Formula, Space group, System, Method, Remark, Result, observed
PdAu3In3Sn3, "P3m1, trigonal", "neutral antisite palladium on the tin sublattice (6-fold site), 30-atom cell", DFT (r2SCAN), doubtful, mean density of states in a window of roughly ±0.4 eV centred on EF 0.362 states/eV per atom, -
(10-10)-oriented BaAu5 surface, "P6/mmm, hexagonal", 12.0 Å film, hybrid DFT (HSE06), -, electron work function 4.56 eV, -
(010)-oriented FeCo5Al6 surface, "Cmmm, orthorhombic", 18.0 Å film, hybrid DFT (HSE06), doubtful: it includes the strain energy of another functional's geometry, surface energy σ 2.73 J/m2, -
Pt2Ge, "P31m, trigonal", "copper on the germanium site (site 1 of 2), 1 in 9", hybrid DFT (HSE06), doubtful: it includes the strain energy of another functional's geometry, substitutional energy 1.99 eV, -
SiO2 (silicon(IV) oxide), "P212121, orthorhombic", -, DFT (r2SCAN), -, formation energy from the elements -3.01 eV per atom, "SiO2 (alpha, P3121): formation enthalpy -910.94 kJ/mol (298 K)"
WMo3S7Te, Pm, "Nb substituting for Mo (site 2 of 3), 1 in 12", DFT-PBEsol, doubtful: it includes the strain energy of another functional's geometry, substitutional energy -0.46 eV, -
BaAgGaGe2, I-4m2, -, DFT (r2SCAN), -, mean density of states in a window of roughly ±0.2 eV centred on EF 0.251 states/eV per atom, -
(100)-oriented ordered Sr0.5Ca0.5Si2 surface, "I-4m2, tetragonal", 10.8 Å film, MACE-MPA-0 (machine-learned potential), -, surface energy σ 0.74 J/m2, -
Mg3La, -, "(0001)-oriented slab, about 8 Å thick, with Cd for the outermost La", vdW-DF-cx, -, electron work function 2.87 eV, -
CaSc2Zn9, C2/m, -, MACE-MPA-0 (machine-learned potential), -, second-order elastic constant C44 39.36 GPa; isotropic Poisson ratio (VRH) 0.269; longitudinal acoustic velocity (polycrystalline average) 4.552 km s⁻¹; vt (polycrystal) 2.559 km s⁻¹; θD from the mean sound velocity 328.8 K, -
Ti4AlC3, "P63/mmc, hexagonal", "hafnium on the titanium site (3-fold site), 12.5% Hf", vdW-DF3-opt1, -, mean density of states in a window of roughly ±0.4 eV centred on EF 0.283 states/eV per atom, -
Y2AuSi2, "P4/mbm, tetragonal", -, sX-LDA, -, computed energy gap 0.00 eV, -
Fe2Pt3Ni3, "I4122, tetragonal", "neutral antisite iron on the platinum sublattice (next to 4 Fe, 4 Ni and 4 Pt), 32-atom cell, from the pure elements", hybrid DFT (HSE06), doubtful: it includes the strain energy of another functional's geometry, E_form 0.35 eV, -
RhNiCuZn, "F-43m, cubic", -, vdW-DF-cx, doubtful: it includes the strain energy of another functional's geometry, formation energy from the elements -0.10 eV per atom, -
Ca3LaPt8, "P1, triclinic", "neutral calcium monovacancy (next to 3 Ca, 1 La and 12 Pt), 36-atom cell, from the pure elements", vdW-DF-cx, doubtful: it includes the strain energy of another functional's geometry, E_form 2.98 eV, -
Ba4Sc2TaSnO12, "I4/mmm, tetragonal", -, DFT-PBEsol, -, longitudinal acoustic velocity (polycrystalline average) 6.229 km s⁻¹; vt (polycrystal) 3.570 km s⁻¹; θD from the mean sound velocity 490.6 K, -
TaTi2SiC4, P3m1, "B substituting for C (next to 3 Si and 1 Ta), 1 in 16", HSE12s, -, mean density of states in a window of roughly ±0.4 eV centred on EF 0.190 states/eV per atom, -
Mg5Au6Ga, "C2/m, monoclinic", "neutral magnesium monovacancy (next to 8 Au and 6 Mg), 24-atom cell, from the pure elements", PET-MAD-S 1.6 (machine-learned potential), -, E_form 1.52 eV, -
ordered Hf0.2Zr0.8C, "C2/m, monoclinic", "tantalum on the zirconium site (site 1 of 2), 1 in 12", DFT (r2SCAN), -, mean density of states in a window of roughly ±0.4 eV centred on EF 0.143 states/eV per atom, -
Cu4Rh2Al9, "R3, rhombohedral", -, DFT-PBEsol, -, average volume per atom 14.8 Å3/atom, -
LaRhAl4Si2, P4/mmm, "neutral Rh vacancy, 32-atom cell, from the pure elements", PET-OMat-S (machine-learned potential), -, E_form 4.05 eV, -
Ra2MgSb2, "Ibam, orthorhombic", "neutral magnesium monovacancy, 30-atom cell", hybrid DFT (HSE06), -, computed max. energy gap near EF 1.349 eV; computed ε(lowest unoccupied) − ε(highest occupied) 0.000 eV, -
Zr4NiCu, I422, "Ta substituting for Zr, 1 in 16", r²SCAN+SOC, doubtful: it includes the strain energy of another functional's geometry, substitutional energy 0.43 eV, -
Y2Pt3CuGa4, "C222, orthorhombic", "hafnium on the yttrium site, 1 in 6", DFT (r2SCAN), -, mean density of states in a window of roughly ±0.4 eV centred on EF 0.483 states/eV per atom, -